First-principles data

According to r²SCAN+rVV10, tetragonal (P42/nmc) ZrO2 with Ba on 3.12% of the cation sites and compensating vacancies on 1.56% of the O sites (clamped to the polar phase's (111) plane at 0% biaxial strain, in its own lowest orientation, one quasi-random Zr31BaO63 cell) has a Ba effective coordination number of 7.4, an average bond length of Ba of 2.585 Å, a Zr effective coordination number of 6.5, an average bond length of Zr of 2.149 Å, an O effective coordination number of 3.3 and an average bond length of O of 2.152 Å.